Calculated properties

According to HSE, rhombohedral Li₂TiWO₆ (R3) (+1.2% [0001] uniaxial strain) has a calculated smallest direct gap of 4.272 eV.
According to GLLB-SC, InGa3S4 (P3m1) (+3% uniaxial strain along [1-100], other dimensions held) has a calculated smallest direct gap of 1.828 eV.
According to HSE06@PBE, Cs3Bi (Fm-3m) has a calculated smallest direct gap of 1.458 eV.
At the r2SCAN+rVV10 level, lithium formate monohydrate (LiCH₃O₃) shows a calculated smallest direct gap of 5.870 eV.
According to PBE0, chalcopyrite AgAlS2 (I-42d) has a calculated smallest direct gap of 3.542 eV. In the lab, it shows a band gap of 3.13 eV (chalcopyrite).
According to GGA-PBE, rhombohedral LaYAlGaO₆ (R3) (biaxial ε_∥ = -3%, (0001) plane) has a calculated smallest direct gap of 4.964 eV.
At the HSE level, a sheet of MoTe₂ shows a calculated smallest direct gap of 1.668 eV.
At the optB88-vdW level, lanarkite-type Pb₂MoO₅ (+2% [100] uniaxial strain) shows a calculated smallest direct gap of 2.940 eV.